Computed values

the reaction MoO(OH)I2* → MoO2I2* + H* on Mo(321) by rev-vdW-DF2 (remark: the barrier may be far too high, as the path may not begin at the reactant's lowest pose) -> O-H distance in the transition state (breaking bond) 1.27 Å, magnitude of the transition state's imaginary frequency (rigid slab) 1369 cm-1, net Bader charge on the adsorbate in the transition state -2.09 e, zero-point correction to the forward barrier -0.20 eV
*H2O + *F → *HF + *OH on Rh(111) by rev-vdW-DF2 -> O-H distance in the transition state (breaking bond) 2.06 Å, H-F distance in the transition state (forming bond) 0.95 Å, magnitude of the transition state's imaginary frequency (rigid slab) 277 cm-1, net Bader charge on the adsorbate in the transition state -0.54 e, zero-point correction to the forward barrier -0.07 eV
the reaction COH* → CO* + H* on Ru(10-11) by rev-vdW-DF2 -> O-H distance in the transition state (breaking bond) 1.34 Å, magnitude of the transition state's imaginary frequency (rigid slab) 1621 cm-1, net Bader charge on the adsorbate in the transition state -0.62 e, zero-point correction to the forward barrier -0.21 eV